r2SCAN+SOC predicts that Na2HgSiS2Se2 in Fmm2 has an energy of formation of -0.84 eV per atom.

optB88-vdW predicts that cadmium hafnate (CdHfO3) in R3c has a theoretical band gap of 2.40 eV.

mBJ predicts that Be3ZnS2Se2 in R3m (-3% biaxial strain in the (0001) plane) has a theoretical smallest direct gap of 3.257 eV.

MS2 gives half-Heusler TaRhSn a volume of 19.2 Å³ per atom.

HSE gives InPO2 in R-3m a theoretical band gap of 0.00 eV.

HSE predicts that MnPtCu2 in I4/mmm (+4.5% uniaxial strain along [110]) has a density of states within about 0.2 eV of the Fermi level of 0.269 states/eV per atom, a spin polarisation near the Fermi level of -23.69 %, a largest spin moment on one atom of 4.399 μB, an energy relative to the unstrained cell of 11.75 meV/atom and a uniaxial stress, positive in tension of 5.384 GPa.

r²SCAN gives Ta2MoSi6 in C222 an electron-phonon coupling constant λ of 0.311 and an electrons' mean free path at 300 K of 8.162 nm.

GGA-PBEsol gives Ca2MoO5 in C2 a static permittivity of 10.3.

r2SCAN+rVV10 predicts that Rb2CaThO4 in P2/m has a theoretical band gap of 3.58 eV.

GGA-PBEsol predicts that Cu2InGaO4 in Pnnm (remark: without LO-TO splitting) has a top optical phonon of 728 cm⁻¹.

MS0 gives ordered AlAs0.4Sb0.6 in I-4m2 (+1% biaxial strain in the (001) plane) an energy relative to the unstrained cell of 1.668 meV/atom and a mean in-plane stress, positive in tension of 0.992 GPa.

GGA-PBEsol gives aluminum orthoniobate (AlNbO4) in I41md (remark: without LO-TO splitting) a top optical phonon of 848 cm⁻¹.

optB88-vdW predicts that Hf4SnPbAs6 in I-42m (-0.8% biaxial strain in the (100) plane) (remark: doubtful) has a density of states within about 0.4 eV of the Fermi level of 0.390 states/eV per atom.

SOGGA11-X gives Al2Se5 in I4/m (-2% uniaxial strain along [100]) a theoretical smallest direct gap of 4.072 eV.

r²SCAN gives Ni2CuAl in Pmmm a volume of 11.3 Å³ per atom.

PET-OMat-S (machine-learned potential) gives ZnAlSbTe in R3m a bulk modulus of 46 GPa.

PET-OMAD-S+D3(BJ) (machine-learned potential) gives Y2Sc2AlN5 in R3m (-1% uniaxial strain along [1-100]) an energy relative to the unstrained cell of 1.205 meV/atom and a uniaxial stress, positive in tension of -3.338 GPa.

MACE-MPA-0 (machine-learned potential) gives SrMoF6 in I4/m (-2% uniaxial strain along [110]) (remark: doubtful) an energy relative to the unstrained cell of 2.849 meV/atom and a uniaxial stress, positive in tension of -1.559 GPa.

BEEF-vdW gives CdZn3TeSe3 in Pm (remark: without LO-TO splitting) a top optical phonon of 200 cm⁻¹.

r²SCAN predicts that AlInAsBi in Pmm2 (on the lattice of AlInSbBi) has a mean distance to the nearest neighbour of 2.724 Å and a mean distance from the As site to its 4 nearest neighbours of 2.714 Å.

r2SCAN+rVV10 gives ZrTeS4 in P2/m a hole mass (harmonic mean over directions) of 0.215 m_e.

GGA-PBEsol predicts that BaAgN2 in P4/mmm (on the lattice of BaAgO2) has a resistivity times mean free path, ρλ (in the basal plane) of 7.055 10⁻¹⁶ Ω m² and a resistivity times mean free path, ρλ (along c) of 12.24 10⁻¹⁶ Ω m².

HSE gives ScZrTi2P2 in I4mm a density of states within about 0.2 eV of the Fermi level of 0.478 states/eV per atom.

r²SCAN predicts that TiPt2 in I4/mmm has an energy of formation of -0.91 eV per atom.